Task: estimate the transition-state theory on optB88-vdW//r2SCAN+rVV10 result for the reaction Ru(EtCp)(dmpd) → C14H19Ru* + H* (by C-H scission; Ru(EtCp)(dmpd) = (2,4-dimethylpentadienyl)(ethylcyclopentadienyl)ruthenium) at a full inhibitor layer of butanal (bound by butanal → C4H7O* + ½ H2; 3.8 per nm²) on bare Ru(0001) (1.57 nm² cell, gas at 10 Pa) (remark: not checked against measurements; with estimated vibrations).
Answer: Arrhenius activation energy of the reaction from the adsorbed state (250 °C) 1.18 eV, log10 of the rate constant of the reaction from the adsorbed state in s⁻¹ (250 °C) 2.6, log10 of the reverse rate constant in s⁻¹ (250 °C) 11.8 and log10 of the reaction probability per collision (250 °C) -9.2

Q: What does DFT-PBEsol give for diffusion of the Sn_{Ti}-V_{Ti} complex in α-titanium (P6₃/mmc) (path: the lowest for long-range travel within one plane) (remark: a rival form or path lies close; this method missed its lab check)?
A: The migration volume (positive if pressure raises the barrier) is -1.9 Å³, the slope of the migration barrier with tensile biaxial strain in the (001) plane is 14 meV/%, the slope of the migration barrier with tensile strain under uniaxial stress along [100] (minimum over orientations) is -40 meV/% and the slope of the migration barrier with tensile strain under uniaxial stress along [100] (maximum over orientations) is 69 meV/%.

Q: What does ωB97M-V/SMD//B3LYP-D4 give for the aqueous cleavage of the Ti-N bond of Ti(OH)3-NHTi(OH)3 (a cluster model of the oxidised surface of a nitride of Ti) by NH2OH (by its O) (3 further explicit waters, etchant at 1 mol/L, a path on which the metal first binds the new group) (remark: this method missed its lab check; in ωB97M-V/SMD it lies below a neighboring minimum, so is no barrier from that side; includes the metal's uptake of water; the metal may hold too few waters; forms with a further bridge, which can be much lower, were left out)?
A: The Gibbs energy of the first transition state relative to the separated reactants (Ti-O forms, 25 °C) is -0.9 kJ/mol and the Gibbs energy of the second transition state relative to the separated reactants (H transfer, 25 °C) is -5.2 kJ/mol.

Q: What does PBE0-D3(BJ)/SMD//B3LYP-D4 give for the splitting of MoO₂(OH)-OMoO₂OH (model cluster for MoO₃) at its Mo–O bond by the HF₂⁻ anion together with the NH₄⁺ cation in aqueous medium (3 further explicit waters, etchant at 1 mol/L, its parts already together, a path on which the metal first binds the new group) (remark: this method missed its lab check; the change with temperature is unreliable; the metal has fewer neighbors than in many solids, so may react far more easily than its film; the metal may hold too few waters; ωB97M-V's barriers on metals are below measured ones; forms with a further bridge, which can be much lower, were left out)?
A: The log10 of the Eyring rate per bond in s⁻¹ (80 °C, 1 mol/L of preassociated etchant) is 9.3.

Q: What does ωB97M-V//PBE0-D3(BJ) give for the gas-phase reaction Ru(CO)4 → Ru(CO)3 + CO (remark: this method missed its lab check)?
A: The bond dissociation enthalpy at 298 K is 156.2 kJ/mol, the Gibbs energy of reaction at 298 K and 1 bar is 110 kJ/mol, the Gibbs energy of reaction at 500 K and 1 bar is 77 kJ/mol and the Gibbs energy of reaction at 700 K and 1 bar is 45 kJ/mol.

Q: What does rev-vdW-DF2 give for an adlayer of WCp on Si-terminated tetragonal WSi2(112) (1.66 nm² cell) (remark: a forced packing, past saturation)?
A: The work function (4.8 per nm²) is 4.00 eV and the mean Bader charge per adsorbate (4.8 per nm²) is 0.05 e.

Q: What does rev-vdW-DF2 give for the reaction HMe-amd* → Me-amd* + H* on Ir(111) (HMe-amd: N,N'-dimethylacetamidine, Me-amd: N,N'-dimethylacetamidinate) (remark: this method missed its lab check)?
A: The activation barrier from the adsorbed reactant is 0.64 eV and the energy of the transition state relative to the gas-phase reactant is -1.60 eV.

Q: What does r2SCAN+rVV10 give for a full inhibitor layer of HCOOH (bound by HCOOH + NH2* → CHO2* + NH3) on amorphous Si₃N₄ surface with 4.3 NH₂ nm⁻² and 4.3 NH nm⁻² (1.16 nm² cell, 4.3 molecules per nm²) (remark: one patch of a glass that a learned potential made; the slab has a lower form)?
A: The highest occupied level of the slab (relative to vacuum) is -6.11 eV and the lowest unoccupied level of the slab (relative to vacuum) is -2.12 eV.